Computed values

When a Va_Al× center (site 2 of 3) in In₃Al₃As₂Sb₄ (space group P3m1, no. 156) (supercell size: 48 atoms, reference: pure elements) is calculated with LDA (remark: doubtful: it includes the strain energy of another functional's geometry), the E_f is 2.92 eV.

When the (110) surface of CoNi (space group P4/mmm) (3.5 Å film) is calculated with MEAM (force field), the surface energy σ is 1.92 J m-2.

When a 2D sheet of ZnTiAs₂S₈ (space group C2, no. 5) (1 monolayer) is calculated with r2SCAN (remark: doubtful: it includes the strain energy of another functional's geometry), the E_form is -0.47 eV/atom.

When the (110) surface of cubic BAs (space group F-43m) (5.1 Å film) is calculated with LDA (remark: doubtful: it includes the strain energy of another functional's geometry), the surface energy σ is 1.87 J m-2.

When Al₂B₂PN₃ (space group Fmm2, no. 42) is calculated with PBEsol, the ρ is 3.152 g/cm³, the mean NN distance is 1.744 Å, the lattice parameter a is 5.960 Å, the unit-cell edge length b is 5.988 Å, the cell length c is 8.772 Å and the mean bond length at the N site for 4-fold coordination is 1.802 Å.

When a (100)-oriented HfGeO₄ surface (space group Cmmm, no. 65) (13.1 Å thick film) is calculated with PBE, the ionization potential (IP) is 7.89 eV.

We ran PBE on AgCuSn (space group I4/mmm, no. 139) and found that its lowest q = 0 optical phonon frequency ν_opt (minus sign if imaginary) is 57.76 cm⁻¹.

When SnBiSbTe₄ (space group C2/m, no. 12) is calculated with r²SCAN+rVV10, the theoretical E_g^dir is 0.481 eV.

When a Te_In× center in a sheet of GeIn₂Te₄ (supercell size: 28 atoms) is calculated with PBEsol (remark: doubtful), the vacuum work function is 4.75 eV.

We ran MACE-MPA-0 (machine-learned potential) on TiNbGe₄ (space group F222, no. 22) and found that its Voigt–Reuss–Hill shear modulus is 103.3 GPa, its VRH Young's modulus is 254.0 GPa, its Hill-averaged Poisson ratio is 0.229, its speed of sound (longitudinal, polycrystalline) is 6.327 km s⁻¹, its isotropic aggregate V_S is 3.750 km s⁻¹ and its Debye temperature Θ_D from the average sound velocity is 488.2 K.

When BaPbSSe (space group R3m) is calculated with PBEsol (remark: doubtful: it includes the strain energy of another functional's geometry), the E_form is -1.29 eV/atom.

We ran PBEsol on ordered Mg₀.₂₅Cd₀.₂₅Zn₀.₅O (space group Cm, no. 8) and found that its theoretical band gap E_g is 0.71 eV.

We ran PBEsol on a neutral O vacancy (site 1 of 3) in Ti3VO8 (space group C2/m) (36-atom cell) and found that its total magnetization of the cell is 5 μB and its largest local magnetic moment (spin contribution) is 1.034 μB.

When a 2D sheet of BiTeI (space group P3m1, no. 156) (N = 3 layers) is calculated with PBE+D3(BJ) (remark: doubtful), the ionization potential (IP) is 4.67 eV.

When ordered PbS₀.₅Se₀.₅ (space group P3m1, no. 156) is calculated with PBEsol, the E_form is -0.42 eV/atom.

When the (010) surface of GeSi2N4 (space group P21/m) (5.9 Å film) is calculated with PBE (remark: doubtful: it includes the strain energy of another functional's geometry), the surface energy σ is 2.38 J m-2.

We ran LDA on Ca4SiBr4 (space group P-43m) and found that its atomic volume is 33.0 Å3/atom.

When a H_F center (next to 3 Sn and 1 Sr) in SrSnF₄ (space group R-3m, no. 166) (1/16 substitution) is calculated with HSE06@PBE, the theoretical widest DOS gap near the Fermi level E_F is 3.579 eV and the theoretical HOMO-LUMO gap is 3.579 eV.

We ran PBE+D3 on ordered AlP₀.₇₅As₀.₂₅ (space group Amm2, no. 38) and found that its theoretical band gap E_g is 1.33 eV.

When YInGaAlN4 (space group Cm) is calculated with PET-OMAD-S (machine-learned potential), the atomic volume is 13.7 Å3/atom.

When a Va_Nb× center in HfNbC₂ (space group R-3m, no. 166) (supercell size: 28 atoms) is calculated with PBEsol, the density of states N(E) averaged over approximately E_F ± 0.4 eV is 0.264 states/eV per atom.

When an In_Sb center in A15 Ti₃Sb (1/8 substitution) is calculated with MACE-MPA-0 (machine-learned potential), the energy of substitution is 1.11 eV.

When YFeNiPt₃ (space group P-6m2, no. 187) is calculated with PBEsol, the magnetic moment is 0.45 Bohr magnetons per atom.

We ran PBEsol on VNbC₂ (space group P-6m2, no. 187) and found that its lattice parameter a is 2.933 Å and its cell length c is 5.491 Å.